DFT results

cadmium telluride (F-43m), compression ∥ [100], all other σ$_{ij}$ = 0 | r2SCAN | volumetric strain (expansion positive) under 0.8% compressive strain -0.2 % | volumetric strain (expansion positive) under 2% compressive strain -0.4 % | volumetric strain (expansion positive) under 4% compressive strain -0.8 % | volumetric strain (expansion positive) under 6% compressive strain -1.2 % | volumetric strain (expansion positive) under 8% compressive strain -1.7 % | volumetric strain (expansion positive) under 10% compressive strain -2.2 %
zinc oxide (P6$_{3}$mc), B4 structure, equitriaxial tension | r2SCAN | volumetric strain at 0.8% mean normal strain 2.4 % | volumetric strain at 2% mean normal strain 6.1 % | volumetric strain at 4% mean normal strain 12.5 % | volumetric strain at 6% mean normal strain 19.1 % | volumetric strain at 8% mean normal strain 26.0 % | volumetric strain at 10% mean normal strain 33.1 %
tungsten (Pm-3n), A15-type, [110] tensile loading, transverse and shear stresses relaxed | r2SCAN | ΔV/V$_{0}$ at 15% tensile strain 5.7 %
aluminum antimonide (F-43m), under (111)[-1-12] shear, all other stress components relaxed | r2SCAN | volume strain ε$_{V}$ under 1.4% applied shear strain 0.0 % | volume strain ε$_{V}$ under 3.5% applied shear strain 0.0 % | volume strain ε$_{V}$ under 7% applied shear strain -0.1 % | volume strain ε$_{V}$ under 10.5% applied shear strain -0.2 % | volume strain ε$_{V}$ under 14% applied shear strain -0.3 % | volume strain ε$_{V}$ under 17.5% applied shear strain -0.5 %
titanium nitride (Fm-3m), ordered F-for-N substitution (1 per 8 N sites), neutral Ti8N7F cell of symmetry Fm-3m, in tension along [100], other stresses relaxed | r2SCAN | ΔV/V$_{0}$ at 1% tensile strain 0.6 % | ΔV/V$_{0}$ at 2.5% tensile strain 1.5 % | ΔV/V$_{0}$ at 5% tensile strain 3.1 % | ΔV/V$_{0}$ at 7.5% tensile strain 4.8 % | ΔV/V$_{0}$ at 10% tensile strain 6.3 % | ΔV/V$_{0}$ at 12.5% tensile strain 7.8 %
gallium arsenide (F-43m), ordered Ge-for-Ga substitution (1 per 8 Ga sites), neutral Ga$_{7}$GeAs$_{8}$ supercell, space group F-43m, (111)[11-2] shear, all other stress components relaxed | r2SCAN | volume strain ε$_{V}$ under 1.4% applied shear strain 0.0 % | volume strain ε$_{V}$ under 3.5% applied shear strain -0.1 % | volume strain ε$_{V}$ under 7% applied shear strain -0.4 % | volume strain ε$_{V}$ under 10.5% applied shear strain -0.8 % | volume strain ε$_{V}$ under 14% applied shear strain -1.2 % | volume strain ε$_{V}$ under 17.5% applied shear strain -1.7 %
Mo5Si3 (I4/mcm), W5Si3-type structure, in tension along [110], other stresses relaxed | r2SCAN | ΔV/V$_{0}$ at 1% tensile strain 0.5 % | ΔV/V$_{0}$ at 2.5% tensile strain 1.1 % | ΔV/V$_{0}$ at 5% tensile strain 2.3 % | ΔV/V$_{0}$ at 7.5% tensile strain 3.5 % | ΔV/V$_{0}$ at 10% tensile strain 4.5 %
zinc sulfide (P6$_{3}$mc), wurtzite phase, under uniaxial tensile stress in the [0001] direction | r2SCAN | ΔV/V$_{0}$ at 1% tensile strain 0.5 % | ΔV/V$_{0}$ at 2.5% tensile strain 1.4 % | ΔV/V$_{0}$ at 5% tensile strain 2.8 % | ΔV/V$_{0}$ at 7.5% tensile strain 4.4 % | ΔV/V$_{0}$ at 10% tensile strain 6.2 % | ΔV/V$_{0}$ at 12.5% tensile strain 8.3 %
zinc selenide (F-43m), under (111)[1-10] shear, all other stress components relaxed | r2SCAN | volume strain ε$_{V}$ under 21% applied shear strain -1.3 % | volume strain ε$_{V}$ under 24.5% applied shear strain -1.8 % | volume strain ε$_{V}$ under 28% applied shear strain -2.5 % | volume strain ε$_{V}$ under 31.5% applied shear strain -3.2 % | volume strain ε$_{V}$ under 35% applied shear strain -4.0 % | volume strain ε$_{V}$ under 38.5% applied shear strain -4.8 %
ruthenium (Fm-3m), pulled along [111] under a steady isostatic pressure of 8 GPa, otherwise free to deform, stress and strain zeroed after pressurization | r2SCAN (remark: past the first instability in r2SCAN) | ΔV/V$_{0}$ at 20% tensile strain 13.4 % | ΔV/V$_{0}$ at 22.5% tensile strain 15.0 % | ΔV/V$_{0}$ at 25% tensile strain 16.6 %
indium arsenide (F-43m), tensile axis [100], superimposed isotropic tension held at 2 GPa, remaining stresses relaxed, with the hydrostatically expanded crystal as the stress and strain reference | r2SCAN | ΔV/V$_{0}$ at 1% tensile strain 0.4 % | ΔV/V$_{0}$ at 2.5% tensile strain 0.9 % | ΔV/V$_{0}$ at 5% tensile strain 1.9 % | ΔV/V$_{0}$ at 7.5% tensile strain 2.9 % | ΔV/V$_{0}$ at 10% tensile strain 4.1 % | ΔV/V$_{0}$ at 12.5% tensile strain 5.4 %
Rh$_{2}$Si (Pnma), Co$_{2}$Si-type cell with c > a > b, [001] shear loading on (010), otherwise stress-free | r2SCAN | volume strain ε$_{V}$ under 17.5% applied shear strain 2.8 % | volume strain ε$_{V}$ under 21% applied shear strain 3.5 % | volume strain ε$_{V}$ under 24.5% applied shear strain 4.1 % | volume strain ε$_{V}$ under 28% applied shear strain 4.6 % | volume strain ε$_{V}$ under 31.5% applied shear strain 5.0 %
tin (I4$_{1}$/amd), β-Sn-type lattice, uniaxial tension in the [001] direction, transverse and shear stresses relaxed | r2SCAN | ΔV/V$_{0}$ at 1% tensile strain 0.5 % | ΔV/V$_{0}$ at 2.5% tensile strain 1.2 %
zirconia (P4$_{2}$/nmc), tetragonal polymorph, stretched along [100] under uniaxial stress | r2SCAN (remark: past the first instability in r2SCAN) | ΔV/V$_{0}$ at 2.5% tensile strain 0.9 % | ΔV/V$_{0}$ at 5% tensile strain 1.9 % | ΔV/V$_{0}$ at 7.5% tensile strain 3.3 % | ΔV/V$_{0}$ at 10% tensile strain 4.9 % | ΔV/V$_{0}$ at 12.5% tensile strain 6.9 % | ΔV/V$_{0}$ at 15% tensile strain 9.5 %
molybdenum (Im-3m), ordered Cu-for-Mo substitution (1 per 16 Mo sites), charge-neutral Mo$_{15}$Cu cell with Pm-3m symmetry, uniaxial tensile loading along [100], all other stress components relaxed to zero | r2SCAN | ΔV/V$_{0}$ at 1% tensile strain 0.4 % | ΔV/V$_{0}$ at 2.5% tensile strain 1.1 % | ΔV/V$_{0}$ at 5% tensile strain 2.1 % | ΔV/V$_{0}$ at 7.5% tensile strain 3.1 % | ΔV/V$_{0}$ at 10% tensile strain 3.9 % | ΔV/V$_{0}$ at 11.2% tensile strain 4.1 %
PtAl2 (Fm-3m), fluorite-type structure, under a constant hydrostatic tension of 2 GPa, in tension along [111], other stresses relaxed, stress and strain counted from the hydrostatic state | r2SCAN (remark: past the first instability in r2SCAN) | ΔV/V$_{0}$ at 32.5% tensile strain 11.1 % | ΔV/V$_{0}$ at 35% tensile strain 12.8 %